Simulation summary

Task: estimate the DD-PBE0 on HSE06 geometries result for Al on Si's site in Si2N2O in Cmc21 (charge +1, spin 1, about C1 symmetry, nucleus: N with 2 Si at 1.76 to 1.77 Å and 1 Al at 1.90 Å, with the most spin, mean of 2 alike).
Answer: isotropic ¹⁴N hfcc 13.1 MHz, dipolar hyperfine coupling T of ¹⁴N (A∥ = A_iso + 2T) 18.9 MHz, ¹⁴N nuclear quadrupole coupling constant 4.88 MHz and spin-up minus spin-down electron count in the atom's Voronoi cell 0.809 electrons

Q: What does PBE0-D3(BJ)//ωB97X-D3(BJ) give for gaseous Rh(hfac)(CO) (name: carbonyl(hexafluoroacetylacetonato)rhodium)?
A: The singlet–triplet splitting ΔEST (triplet minus singlet, no ZPE) is 0.35 eV.

Q: What does r²SCAN with HSE06 band edges give for the point defect Ba(Al) in α-Al2O3 in No. 167 (at the chemical-potential limit giving the lowest formation energy, Δμ(Ba) = -5.92 eV, Δμ(Al) = -6.62 eV (elemental references)) (remark: not converged with the cell's size; not checked against measurements)?
A: The defect formation energy at the valence band maximum (q = -1) is 10.91 eV and the defect formation energy with EF halfway between the VBM and CBM is 6.86 eV.

Q: What does DFT-r2SCAN give for a Zn atom (neighbours O at 1.89, 1.96 and 1.99 Å; nearest metal In at 2.78 Å; 1.56 Å from the defect) at an O vacancy (charge +1; the missing O was bonded to 1 In and 2 Zn; nearest metals Zn at 1.6 Å, In at 2.0 Å, Zn at 2.5 Å, Zn at 3.3 Å and Zn at 3.4 Å) in a-In–Ga–Zn–O with cation ratio In:Ga:Zn = 2:1:3 (remark: a learned potential made the glass; the structure isn't a minimum in HSE06; it may ionize in a larger cell; this form is never the stable one in HSE06)?
A: The Ns↑ − Ns↓ in the atom's PAW sphere is 0.014 electrons, the p-orbital spin population in the atom's PAW sphere is 0.023 electrons and the d contribution to the atomic spin moment inside the PAW sphere is 0.018 electrons.

Task: estimate the r²SCAN+rVV10 result for the etch step (*O)Si(OH)3 + H3PO4(g) → *OH + Si(OH)3(OPO(OH)2)(g) (H3PO4 breaking the last Si-O back bond; once the site has reacted with 2 H2O) on OH-terminated amorphous SiO2 (4.1 OH nm⁻²) (initial coordination shell of the reacting Si: 4 O at 1.61, 1.61, 1.63 and 1.65 Å, scissile bond 1.63 Å, supercell area 1.45 nm²) (remark: one patch of a glass that a learned potential made; one site of one small amorphous model; the surface is metastable, as it has a lower form).
Answer: computed E_gap (thin slab, incl. surface states, before reaction) 6.22 eV, computed band gap of the thin slab at the transition state, including surface states 5.51 eV and computed thin-slab band gap including surface states after the reaction step and removal of any gaseous product 6.45 eV

Q: What does scalar-relativistic r²SCAN give for a free pair of neutral zinc and palladium atoms (lowest-energy state found, classical scattering from the repulsive branch, Pd incident on Zn at rest, as a function of laboratory energy) (remark: not checked against measurements)?
A: The nuclear stopping cross section at 263 eV is 526 eV Å², the nuclear stopping cross section at 788 eV is 996 eV Å², the nuclear stopping cross section at 2628 eV is 1800 eV Å² and the nuclear stopping cross section at 7883 eV is 2950 eV Å².

Q: What does ωB97M(2)//PBE0-D3(BJ) give for the gas-phase reaction InH2(NHMe) → InH3 + HN=CH2 (remark: not checked against measurements)?
A: The ΔH(298 K) of reaction is 127.9 kJ/mol.

Task: estimate the rev-vdW-DF2 result for CCHC(C)CHCHCC(a) → CCHCCHCHCC(a) + C(a) on the ruthenium (0001) surface.
Answer: d(C–C) at the saddle point for the bond being cleaved 2.12 angstrom, imaginary frequency of the transition state (magnitude, rigid slab) 222 cm^-1, transition-state net Bader charge of the adsorbate -1.77 e and change in forward activation energy on including zero-point energy -0.07 eV

Task: estimate the HSE06-D3(BJ) on r²SCAN+rVV10 geometries result for a parallel bilayer of WSe2 in AbA AbA stacking (under a vertical pressure of 8 GPa, sites lettered from the bottom, anions in capitals) (remark: not checked against measurements; sensitive to the layer spacing, which this method didn't relax).
Answer: total energy (enthalpy under pressure) referenced to AbA BcB stacking 433.41 meV per unit cell

Q: What does r²SCAN with a full core hole give for an O atom (neighbours Ga at 1.84 Å (which has 4 O), Ga at 1.91 Å (4 O), Ga at 1.96 Å (4 O)) in amorphous InGaZnO4 (cooled at 270 K/ps) (defect-free, quenched sample 3, 1 eV broadening, energy scale calibrated to ZnO's measured peak) (remark: not checked against measurements; a learned potential made the glass)?
A: The oxygen K-shell absorption cross-section σ at the spectrum's only peak is 1.38 Mb.

Q: What does DFT-r2SCAN give for an H atom (of a hydroxyl; nearest O at 0.966 and 2.08 Å; its O has Ga at 1.84 Å (which has 4 O), In at 2.21 Å (6 O)) at interstitial H (charge -1; as a hydroxyl; nearest metals Ga at 2.3 Å, In at 2.7 Å, In at 2.7 Å, Zn at 3.1 Å and In at 3.2 Å) in a-In–Ga–Zn–O with cation ratio In:Ga:Zn = 3:1:2 (remark: such values missed their lab check, which had only other elements; a learned potential made the glass; metals trap two of the electrons, and in HSE06 such forms are almost never as stable as charge +1; includes a lasting rearrangement of the glass)?
A: The ²H quadrupole coupling C_Q (eQV_zz/h) is 0.294 MHz and the quadrupolar asymmetry parameter ηQ is 0.04.

Task: estimate the PBE0-D3(BJ) on r²SCAN+rVV10 geometries result for the reaction Si-O + HCl → Si-Cl + H-O of one molecule with one Si-O bond in Si36F8O68 model of FSG (SiOF) containing 7 atom % F (a single typical 1.6 Å bond between the attacked Si (bound to 3 O, 1 F) and the leaving O (bound to 2 Si, bond angle 136°)) (remark: barely checked against measurements; the glass is a bond-switching model; probably about 0.2 eV too low, to judge by coupled cluster on molecules; the highest of 2 saddles).
Answer: transition-state energy relative to the gas-phase molecule and pristine glass 1.72 eV and barrier to reaction from the molecule's energetically most favourable state beside the bond 0.79 eV